Compound	Case	Method	Remark	Lowest-formation-energy charge state with the Fermi level at the valence band edge of 4H-SiC [e]	q at E$_{F}$ = E$_{CBM}$ (4H-SiC) [e]
a C dangling bond (backed by three Si) near the interface of SiO2 on the polar faces of 4H-SiC	1.0 Å into the 4H-SiC from interface 2, the C face, (000-1), of 4H-SiC against SiO2	TASK	one site in one model; shallow levels aren't counted	0.00	-1